## ytterbium iron germanide (YbFeGe) (C2/m)
r²SCAN results
net magnetic moment μ: 0.87 μB/atom

## holmium iron carbide (HoFe₃C₂) (P6/mmm)
PBEsol results
lattice parameter a: 4.952 Å
unit-cell parameter c: 2.794 Å
density: 9.977 g/cm3
average nearest-neighbor distance: 2.131 Å
average bond length from C to its 6 closest atoms: 1.999 Å

## intermetallic WMnFeAl (F4̄3m), neutral Mn antisite on the W site, calculated in a cell of 32 atoms
PBEsol results
density of states within about 0.4 eV of the Fermi energy: 0.662 states/eV per atom
spin polarization around the Fermi energy: 11.11 %
total magnetization of the cell: 1.7 μB
highest spin magnetic moment among all atomic sites: 2.346 μB

## Pd3Ag2Al (C2/m), neutral Ag vacancy (site 3 of 3), 36-atom cell
HSE06 results
density of states within about 0.4 eV of the Fermi energy: 0.213 states/eV per atom

## α-Nb₂C (Pnma), B at the C position, 1 of 8 replaced
r²SCAN results
density of states within about 0.4 eV of the Fermi energy: 0.512 states/eV per atom

## Mg3VRh4 (P4/mmm)
PET-OMat-S (machine-learned potential) results
arithmetic mean of the Voigt and Reuss shear moduli: 56.52 GPa
Young's modulus E in the Hill approximation: 147.4 GPa
stiffness matrix element C11: 180.1 GPa
stiffness matrix element C12: 108.4 GPa
stiffness matrix element C13: 96.03 GPa
stiffness matrix element C33: 172.2 GPa

## rubidium sodium manganese fluoride (Rb₂NaMnF₆) (I4/mmm), (100) surface plane, t_film = 5.9 Å
HISS results
highest spin magnetic moment among all atomic sites: 3.442 μB

## Sc6SiSe3S2 (C2/m), (010) surface, 11.2 Å film
PBEsol results
vacuum work function: 3.10 eV

## tin platinum oxide (SnPtO₄) (Cmmm), (100) surface plane, t_film = 16.3 Å
r²SCAN results
vacuum work function: 7.10 eV

## indium tin telluride (InSnTe) (R3̄m)
HSE06+D3(BJ) results
remark: doubtful: it includes the strain energy of another functional's geometry
formation energy: -0.22 eV/atom

## intermetallic CoAl₃ (Cmcm), neutral missing Al atom (12-fold site), calculated in a cell of 24 atoms
r²SCAN results
spin polarization around the Fermi energy: -7.89 %
total magnetization of the cell: 2.227 μB
highest spin magnetic moment among all atomic sites: 0.512 μB

## CrPS3Te (C2/m), sheet, 1 layer
r2SCAN+rVV10 results
electron effective mass m*: 0.41 m_e

## cobalt aluminum silicide (Co₂AlSi), (110)-cut slab, thickness: approx. 8 Å, indexing: ordered cell, substitution: Zn for outermost Al
HISS results
calculated bandgap: 0.00 eV

## TiVSi4 (C2/m), neutral Si vacancy (next to 4 Si, 1 Ti and 3 V), 36-atom cell
mBEEF results
density of states within about 0.4 eV of the Fermi energy: 0.339 states/eV per atom

## CaInGaF6 (P312), neutral Li interstitial, 27-atom cell, from the pure elements
HSE06 results
defect formation enthalpy ΔH_f: -0.78 eV

## intermetallic ZrZnGa₂ (P4/mmm), neutral missing Zr atom, 32-atom supercell, referenced to the pure elements
PET-OMat-S (machine-learned potential) results
defect formation enthalpy ΔH_f: 2.23 eV